First-principles data

| Crystal | Space group | System | Method | Result |
|---|---|---|---|---|
| Cd4Mn6TeS3Se6 | Pm | ferromagnetic (010) planes stacked antiferromagnetically | HSE06 | calculated smallest direct gap 1.690 eV; highest spin magnetic moment among all atomic sites 4.471 μ_B |
| In3AlP3As | P3m1 | -0.75% equibiaxial strain in (0001) | DD-r2SCANH | calculated smallest direct gap 1.511 eV |
| Pb6SSeTe4 | Cm | - | PBE0 | calculated smallest direct gap 1.649 eV |
| YLuAl2O6 | P-3m1 | on the lattice of YLuSc2O6 | CAM-B3LYP | calculated smallest direct gap 7.847 eV |